Computed values

According to HSE06 ΔSCF on r²SCAN+rVV10 geometries, a Cl atom (in Cl3Si; bonded to Si; one of 3 alike) of reacted SiCl4 (split into Cl3Si (on O) and Cl (on Zn)) on wurtzite ZnO(10-10) fluorinated to 11.9 F/nm² (adsorption density 0.75 nm⁻²) (remark: not checked against measurements; the surface is metastable, as it has a lower form; other products may be lower) has a Cl 2p3/2 binding energy minus that of Cl bonded to Si in gaseous SiCl4 of 0.18 eV.
At the PBEsol ΔSCF on r²SCAN+rVV10 geometries level, a Cl atom (bonded to Si, and to Cu of the surface; one of 2 alike) of intact adsorbed SiCl3 on bare Cu(111) slab (adsorption density 1.14 nm⁻²) (remark: not checked against measurements) shows a Cl 2p3/2 binding energy shift relative to Cl bonded to H in gas-phase HCl (work function of the adsorbate-free surface added) of -3.51 eV.
According to r²SCAN ΔSCF on r²SCAN+rVV10 geometries, a Cl atom (bonded to As and In of the surface) of reacted ClF3 (split into Cl (on As and In), F (on Ga), F (on In) and F (on Ga and In)) on clean In0.5Ga0.5As(110) slab (adsorption density 0.69 nm⁻²) (remark: not checked against measurements; the alloy is an ordered stand-in; other products may be lower) has a Cl 2p3/2 CLS relative to Cl coordinated to 3 F in an isolated ClF3 molecule of -9.02 eV, an initial-state contribution to the Cl 2p3/2 core-level shift relative to Cl bonded to 3 F in gas-phase ClF3 of -5.58 eV and a Cl 2p3/2 final-state shift (screening part only) vs. Cl bonded to 3 F in ClF3(g) of -3.44 eV.
According to r²SCAN ΔSCF on r²SCAN+rVV10 geometries, a Cl atom (bonded to Al of the surface) of reacted SiMe2Cl2 (split into C2H6ClSi (on O) and Cl (on Al)) on pristine α-Al2O3(0001) (adsorption density 0.73 nm⁻²) (remark: not checked against measurements; other products may be lower) has a core-level Cl 2p3/2 binding-energy shift (relative to Cl bonded to Si in gaseous SiMe2Cl2) of -2.78 eV, an initial-state part of the Cl 2p3/2 shift (relative to Cl bonded to Si in gaseous SiMe2Cl2) of -2.00 eV and a final-state (screening) part of the Cl 2p3/2 shift (relative to Cl bonded to Si in gaseous SiMe2Cl2) of -0.78 eV.
According to PBEsol ΔSCF on r²SCAN+rVV10 geometries, a Cl atom (in Cl3Si; bonded to Si, and to Ti of the surface; one of 4 alike) of the adsorbed product of the step Si2Cl6 → SiCl3* + SiCl3* (SiCl3 = trichlorosilyl) on clean TiN(100) slab (adsorption density 0.86 nm⁻²) (remark: not checked against measurements; the product may have lower forms) has a Cl 2p3/2 binding energy shift relative to Cl bonded to Si in gas-phase Si2Cl6 (work function of the adsorbate-free surface added) of -3.74 eV.
At the HSE06 ΔSCF on r²SCAN+rVV10 geometries level, a Cl atom (in AlCl2; bonded to Al) of the adsorbed product of the step O-H* + AlCl3 → O-AlCl2* + HCl on OH-terminated amorphous HfO2 (6.7 OH nm⁻²) (adsorption density 0.84 nm⁻²) (remark: not checked against measurements; one small patch, and a learned potential made the glass; the product may have lower forms) shows a Cl 2p3/2 binding energy minus that of Cl bonded to Al in gaseous AlCl3 of -2.92 eV.
At the HSE06 ΔSCF on r²SCAN+rVV10 geometries level, a Cl atom (bonded to Hf, and to La of the surface) of intact adsorbed HfCl4 on hydroxylated hexagonal La2O3(0001) with a surface OH concentration of 10.0 × 10¹⁴ cm⁻² (adsorption density 0.83 nm⁻²) (remark: not checked against measurements; one of several forms of this termination; the surface is metastable, as it has a lower form; a bond of the surface opens; a little less sure, as it converged slowly) shows a Cl 2p3/2 binding energy minus that of Cl bonded to Hf in gaseous HfCl4 of -3.74 eV.
According to all-electron r²SCAN ΔSCF on r²SCAN+rVV10 geometries, a Cl atom (bonded to Si; one of 2 alike) of gaseous dichlorodimethylsilane (SiMe2Cl2) (free molecule) has a Cl 2p3/2 binding energy minus that of Cl bonded to H in gaseous HCl of -1.56 eV.
According to r²SCAN ΔSCF on r²SCAN+rVV10 geometries, a Cl atom (bonded to B; one of 3 alike) of intact adsorbed BCl3 on amorphous Si2N2O terminated with 1.7 NH2, 3.4 OH and 3.4 NH per nm² (adsorption density 0.85 nm⁻²) (remark: not checked against measurements; one small patch, and a learned potential made the glass; the surface is metastable, as it has a lower form; a bond of the surface opens) has a Cl 2p3/2 binding energy minus that of Cl bonded to B in gaseous BCl3 of -3.57 eV, a Cl 2p3/2 binding-energy shift excluding final-state relaxation, relative to Cl bound to B in gaseous BCl3 of -2.23 eV and a final-state effect on the Cl 2p3/2 core-electron binding energy shift from Cl bonded to B in gaseous BCl3 of -1.34 eV.
At the RPBE ΔSCF on r²SCAN+rVV10 geometries level, a Cl atom (in Cl4Mo; bonded to Mo, and to Ni of the surface; one of 2 alike) of the adsorbed product of the step MoCl5 → MoCl4* + Cl* on bare Ni(111) (coverage 1.20 per nm²) (remark: not checked against measurements; the product may have lower forms) shows a Cl 2p3/2 binding energy shift relative to Cl bonded to H in gas-phase HCl (work function of the adsorbate-free surface added) of -4.10 eV.
According to RPBE ΔSCF on r²SCAN+rVV10 geometries, a Cl atom (bonded to W, and to Rh of the surface; one of 2 alike) of intact adsorbed WCl5 on bare Rh(111) (coverage 1.01 per nm²) (remark: not checked against measurements; includes a rearrangement of the slab; may be in another magnetic state; at best metastable, as a reacted form is lower) has a Cl 2p3/2 binding energy shift relative to Cl bonded to H in gas-phase HCl (work function of the adsorbate-free surface added) of -3.83 eV.
According to PBEsol ΔSCF on r²SCAN+rVV10 geometries, a Cl atom (in Cl3Ti; bonded to Ti; accepting an H bond from O; one of 3 alike) of the adsorbed product of the step O-H* + TiCl4 → O-TiCl3* + HCl on dimerized (100) face of Si0.5Ge0.5, each dimer carrying OH on its silicon atom and H on its germanium atom, with the OH groups zigzagging from side to side along the row (adsorption density 0.82 nm⁻²) (remark: not checked against measurements; one random arrangement of the alloy; the product may have lower forms; less sure, as electrons probably drifted into a level that the hole pulls down) has a Cl 2p3/2 binding energy minus that of Cl bonded to Ti in gaseous TiCl4 of -2.23 eV.